Calculated properties

Formula & Symmetry & Case & Method & Result \\
\hline
alpha-aluminum(III) oxide & - & substitutional Na impurity at the Al site, q = -1, S = 1/2, approximately C1 symmetry & r2SCAN on HSE06 geometries & sum of Al atomic spin populations -0.01 electrons; sum of Na atomic spin populations 0.01 electrons; sum of O atomic spin populations 1.00 electrons \\
wurtzite AlN & P63mc & Y on Al's site next to Zn on Al's site, charge +1, spin 1, about C1 symmetry & DD-PBE0 on HSE06 geometries & sum of Al atomic spin populations 0.00 electrons; sum of N atomic spin populations 1.89 electrons; sum of Y atomic spin populations 0.04 electrons; sum of Zn atomic spin populations 0.07 electrons \\